Computed values

1. amorphous 4:2:3 indium-gallium-zinc oxide, Zn atom (with a share of the trapped electrons; neighbours O at 1.86, 2.00 and 2.21 Å; nearest metal In at 2.60 Å; 1.64 Å from the defect) at an O vacancy holding one H (charge -1; as H on metal; the missing O was bonded to 1 In, 1 Ga and 2 Zn; nearest metals Zn at 1.6 Å, In at 2.0 Å, In at 2.2 Å, Zn at 2.3 Å and Ga at 3.0 Å): HSE06 ΔSCF on r²SCAN geometries (remark: not checked against measurements; a learned potential made the glass; it may ionize in a larger cell; metals trap two of the electrons, and in HSE06 such forms are almost never as stable as charge +1; without the cell's charged background, about 0.2 eV higher per unit of positive charge) Zn 2p core-level binding energy shift relative to the Zn average in the defect-free film 0.13 eV
2. the gas-phase dissociative electron attachment e⁻ + Bi(vinyl)2 → Bi(vinyl) + C2H3⁻: PBE0-D3(BJ)//ωB97X-D3(BJ) (remark: not checked against measurements) thermochemical threshold E<sub>th</sub>(0 K) 1.67 eV
3. uptake of H⁺ and Cl⁻ ions by the [CrO<sub>3</sub>(OH)]⁻ anion in aqueous medium to form [CrO<sub>3</sub>Cl]⁻ plus H<sub>2</sub>O: ωB97M-V/SMD//B3LYP-D4 with 12 explicit outer waters (remark: not checked against measurements, and ωB97M-V/SMD's mean absolute error on binding constants is 1.8 log units) log K<sub>eq</sub> at 25 °C -1.4, ΔG° of reaction at 25 °C 7.9 kJ/mol
4. Ge-substituted anatase TiO<sub>2</sub> (1 Ge on Ti sites per 8 formula units), stress-free, space group P-42m: DD-PBE0 on r²SCAN+rVV10 geometries (remark: not checked against measurements) theoretical band gap 3.5 eV
5. hafnium zirconate (HfZrO<sub>4</sub>) (Pc, #7), Ga<sub>Hf</sub> defect, polar orthorhombic phase, Hf and Zr in alternate (001) planes, charge -2, spin 1/2, about C1 symmetry, nucleus: O with 1 Ga at 1.99 Å and 2 Zr at 2.01 to 2.13 Å, 1.99 Å from the atom with the most spin: HSE06 (remark: this charge is never the stable one) principal component of A(¹⁷O) with the smallest absolute value -32.1 MHz, intermediate-magnitude principal value of the ¹⁷O hyperfine tensor -32.3 MHz, ¹⁷O A-tensor eigenvalue of largest magnitude -46.5 MHz, core-polarisation term of the isotropic ¹⁷O HFCC 3.19 MHz
6. gaseous (SiF3)2O, name: hexafluorodisiloxane: ωB97X-D3(BJ) zero-point energy correction 0.684 eV
7. clean ruthenium (0001) surface, reaction C2H5O* + H2O → EtOH + OH* at a full inhibitor layer of ethanol (bound by EtOH → C2H5O* + ½ H2; 5.7 per nm²), 1.57 nm² cell: rev-vdW-DF2//r²SCAN+rVV10 (remark: r2SCAN+rVV10 missed its lab check on layers' densities and losses; a barrierless path may exist) E<sub>TS</sub> relative to the separated reactants -0.27 eV
8. Ti2AlC (P63/mmc), Ru migration by the vacancy mechanism, on Al's site, paired with a vacancy of Al: PBEsol on r²SCAN geometries (remark: not checked against measurements; a lower path may be missing; activation energies built on it missed their lab check) migration energy in the (001) plane 0.90 eV, highest transition-state energy among the impurity hops, referenced to the ground-state impurity–vacancy complex 0.48 eV
9. the third transition state in the aqueous cleavage of the Si-As bond of SiH2(OH)-AsH2 (a cluster model of arsenic-doped silicon) by F⁻, 3 further explicit waters, etchant at 1 mol/L, associative path; at this point: H transfer: ωB97M-V/SMD//B3LYP-D4 partial charge on the central Si from IAO population analysis 1.43 e, leaving-arsenic IAO charge -0.48 e
10. the gas-phase dissociative ionization e⁻ + RuO2Br → RuOBr + O⁺ + 2 e⁻: ωB97M-V//ωB97X-D3(BJ) (remark: not checked against measurements; unsure, as CCSD(T) disagrees; a ground state's spin is unsure) thermochemical threshold E<sub>th</sub>(0 K) 18.41 eV
11. B19 IrW, r2SCAN structure, axes b < a < c: PBEsol a-axis ρ₀λ figure of merit in the constant-mean-free-path approximation 6.86 ×10⁻¹⁶ Ω m², ρ₀λ product along b (constant mean free path approximation) 6.87 ×10⁻¹⁶ Ω m², c-axis ρ₀λ figure of merit in the constant-mean-free-path approximation 9.27 ×10⁻¹⁶ Ω m², resistivity-mean free path product ρλ in the constant-λ approximation (from the orientationally averaged conductivity) 7.51 ×10⁻¹⁶ Ω m²
12. alpha-germanium(II) selenide (Pnma, #62), Co<sub>i</sub> defect: HSE06 (remark: this charge state isn't settled) nearest-neighbour Co–Ge distance, charge state +2 2.43 Å, nearest-neighbour Co–Ge distance, charge state +1 2.33 Å, nearest-neighbour Co–Ge distance, charge state 0 2.33 Å
13. pair of neutral Sc and Zn atoms in vacuum, lowest electronic state found, relative to the separate atoms: scalar-relativistic PBE0 (remark: not checked against measurements) interaction potential at an internuclear distance of 1.8 Å 4.201 eV, interaction potential at an internuclear distance of 2 Å 1.973 eV, interaction potential at an internuclear distance of 2.2 Å 0.859 eV, interaction potential at an internuclear distance of 2.4 Å 0.361 eV, interaction potential at an internuclear distance of 2.6 Å 0.198 eV
14. adsorbate-free Cu(111), surface Cu atom (bonded to 9 Cu, and to Mo of the adsorbate; 0.2 Å below the adsorbate-free surface's top heavy atom) beside the adsorbed product of the step MoCl5 → MoCl4* + Cl*, coverage 1.14 per nm²: r²SCAN on r²SCAN+rVV10 geometries (remark: the product may have lower forms) Cu Bader charge (ground state) -0.14 e, Cu Bader charge (core-hole state, incl. hole charge) 0.35 e
15. bare Mo(110), ordered monolayer of the thiol C10H5F17S (R-SH → RS* + ½ H2, R = 1H,1H,2H,2H-perfluorodecyl): BEEF-vdW on rev-vdW-DF2 geometries (remark: this kind of calculation missed its lab check) packing density with the lowest energy per molecule among 2.38, 2.86 and 3.58 2.86 molecules/nm²
16. amorphous SiO2 with 4.1 OH per nm², etch step (*O)3Si(OH) + HCl(g) → (*O)3SiCl + H2O(g) (HCl replacing OH), at a site where one Si atom starts bonded to O at 1.59, O at 1.61, O at 1.64, O at 1.65 Å, 1.45 nm² cell: RPBE//r²SCAN+rVV10 (remark: not checked against measurements; one patch of a glass that a learned potential made; one site of one small amorphous model; the surface is metastable, as it has a lower form) initial-state adsorption energy E<sub>ads</sub> (negative values indicate binding) -0.17 eV, ΔE<sub>rxn</sub> (separated reactants → separated products) 0.50 eV, reaction energy from the separated reactants to the separated products, at the best site found 0.54 eV, reaction energy from the separated reactants to the adsorbed products, before desorption 0.44 eV, ΔE<sub>des</sub> of the gaseous product 0.06 eV
17. NH/ScSi(010) adlayer (Sc/Si-terminated substrate, cell axes c < a < b), 1.16 nm² cell: rev-vdW-DF2 (remark: not checked against measurements; the surface itself rearranges; at best metastable in rev-vdW-DF2; may be far too high, as forms that rebuild the surface were set aside) average formation energy per adsorbate at a coverage of 13.8 nm⁻², relative to gas-phase NH<sub>3</sub> and H<sub>2</sub> -0.39 eV
18. fluorinated silica glass (SiOF) at 7 at.% F (simulated as Si<sub>36</sub>F<sub>8</sub>O<sub>68</sub>), one Xe atom, at one cell's lowest site, centred 3.17 Å from the nearest atom of the undisturbed glass, closest contact Xe to O 3.35 Å, at rest: r²SCAN+rVV10 (remark: the glass is a bond-switching model) net atomic charge on Xe (Bader) 0.04 e, Δr<sub>max</sub> of the host atoms 0.19 Å, E<sub>strain</sub> (glass) 0.04 eV
19. conversion of [Si(OH)<sub>4</sub>] to [Si(C<sub>6</sub>H<sub>5</sub>O)(OH)<sub>3</sub>] in water with uptake of C<sub>6</sub>H<sub>6</sub>O and release of H<sub>2</sub>O, ligand, in any protonation state: phenolate: r²SCAN-D4/SMD//B3LYP-D4 with no outer waters (remark: not checked against measurements, and ωB97M-V/SMD's mean absolute error on binding constants is 8.1 log units) log K<sub>eq</sub> at 25 °C -4.0
20. the reaction HCN* → CN* + H* on Ni/Si-terminated NiSi(111): RPBE//rev-vdW-DF2 (remark: not checked against measurements) reaction energy relative to isolated adsorbed species, without coadsorbate interactions 0.12 eV
21. gas-phase reaction MoO2Cl2(py) → MoO2Cl2 + pyridine, py: pyridine: a collision-limit estimate on r²SCAN-D4//PBE0-D3(BJ) (remark: not checked against measurements) log10 of an upper bound on the high-pressure rate constant in s⁻¹ at 200 °C 10.3, log10 of an upper bound on the high-pressure rate constant in s⁻¹ at 300 °C 11.7, log10 of an upper bound on the high-pressure rate constant in s⁻¹ at 400 °C 12.8
22. H-passivated Si(001)-(2×1) with rebonded SB step edges, reaction Si3H8(g) + H* → SiH3* + Si2H6(g) (exchange with a surface group; the molecule's Si atom gives one of its own H atoms to the leaving group, and takes the surface's) at a surface Si atom that is rebonded to a step, 4.73 nm² cell: r²SCAN+rVV10 transition-state interatomic distance of the Si–Si bond made in the reaction 3.25 Å, TS bond distance Si-H, shorter of the two bonds formed in the reaction 1.58 Å, TS bond distance Si-H, longer of the two bonds formed in the reaction 2.01 Å, transition-state interatomic distance of the Si–Si bond broken in the reaction 2.93 Å, transition-state interatomic distance of the Si–H bond broken in the reaction, smaller of two values 1.53 Å, transition-state interatomic distance of the Si–H bond broken in the reaction, larger of two values 1.78 Å
23. the Σ15 (5-12)[11-2] symmetric tilt grain boundary in L12 Al3Sc: r2SCAN largest interstitial site radius, taken to the nearest atomic centre rather than the atom's surface 2.46 Å
24. gas-phase ligand-exchange reaction MoO<sub>2</sub>F<sub>2</sub> + SiH<sub>2</sub>Cl<sub>2</sub> → MoO<sub>2</sub>ClF + SiH<sub>2</sub>ClF: r²SCAN-D4//ωB97X-D3(BJ) (remark: not checked against measurements) ΔH<sub>rxn</sub> at 298 K -43.0 kJ/mol
25. wurtzite AlN with Hf on 12.5% of the cation sites and compensating vacancies on 4.17% of the cation sites, stress-free, one quasi-random Al40Hf6N48 cell: r²SCAN+rVV10 (remark: not checked against measurements) cell parameter a 3.180 Å, lattice parameter c 4.955 Å
26. the reaction SiHCl2* → SiCl2* + H* on Ir(111): rev-vdW-DF2 (remark: the saddle is mainly another motion than the bond's breaking) d(Si–H) at the transition state for the bond being cleaved 1.51 Å, magnitude of the TS imaginary frequency with the slab atoms held fixed 54 cm⁻¹, Bader charge on the adsorbate in the transition state (net) 0.42 e, ZPE correction to the forward barrier -0.02 eV
27. Cl-terminated Si<sub>0.5</sub>Ge<sub>0.5</sub>(100)-(2×1) surface with one Cl per dimer atom, etch step (*Ge)2GeCl2 + HCl(g) → (*Ge)GeCl3 + *GeH (HCl breaking the Ge-Ge back bond; once the site has reacted with 1 Cl2), at a site where one Ge atom starts bonded to Cl at 2.14, Cl at 2.25, Ge at 2.43, Ge at 2.53 Å, 1.22 nm² cell: transition-state theory on rev-vdW-DF2//r²SCAN+rVV10 (remark: r2SCAN+rVV10 missed its lab check on barriers; includes the strain of a crowded layer; one random arrangement of the alloy) base-10 logarithm of the forward rate per unoccupied site in s⁻¹, from the gas at 1 Torr, 25 °C -9.9, base-10 logarithm of the forward rate per unoccupied site in s⁻¹, from the gas at 1 Torr, 250 °C -4.2, base-10 logarithm of the forward rate per unoccupied site in s⁻¹, from the gas at 1 Torr, 600 °C -1.0, log10(k/s⁻¹) from the adsorbed state at 25 °C -5.4, log10(k/s⁻¹) from the adsorbed state at 250 °C 2.2, log10(k/s⁻¹) from the adsorbed state at 600 °C 6.2
28. O-deficient, Co-doped monoclinic HfO<sub>2</sub> (P21/c), 9.38% of cation sites holding Co and 4.69% of O sites empty for charge neutrality, stress-free, one quasi-random Hf29Co3O61 cell: PBEsol (remark: not checked against measurements) relative energy with respect to the ferroelectric Pca2_1 phase -53.1 meV per formula unit
29. cobalt metal (Co) (P6<sub>3</sub>/mmc, #194), cleavage along a (0001) plane doped with Mg at Co sites, 4.78 Mg per nm² or 1 per 4 primitive cells of the plane, neutral cell, cut between atomic planes 1.98 Å apart: PBEsol (remark: not checked against measurements) ideal work of separation to form two relaxed surfaces 3.90 J m⁻²
30. the aqueous conversion of [TiOCl2(H2O)3] (octahedral, singlet) to [TiCl2(OH)2(H2O)2] (octahedral, singlet), balanced by liquid water: ωB97M-V/SMD//B3LYP-D4 with 12 explicit outer waters and a learned potential's vibrations (remark: not checked against measurements; unsure by about 10 kJ/mol) ΔG°(25 °C) 11.0 kJ/mol
31. the gas-phase reaction Rh(hfac)(cod) + NH3 → Rh(NH2)(cod) + Hhfac, cod: 1,5-cyclooctadiene, hfac: hexafluoroacetylacetonato: r²SCAN-D4//PBE0-D3(BJ) (remark: not checked against measurements) enthalpy of reaction at 298 K 203.4 kJ/mol
32. Si₂Ge≡Ge• centre near the SiO<sub>2</sub>/relaxed Si<sub>0.75</sub>Ge<sub>0.25</sub>(001) interface, 0.9 Å into the Si0.75Ge0.25 from interface 1, total charge 0, reaction: Ge• + H2 → Ge-H + H: r2SCAN (remark: one path at one site in one model; the released atom ends up bonded, not free; an end point may not be fully relaxed; the same calculation in HSE06 missed its lab check) activation energy of the forward reaction 1.27 eV, energy of the transition state relative to the final state 0.52 eV, reaction energy, ΔE 0.75 eV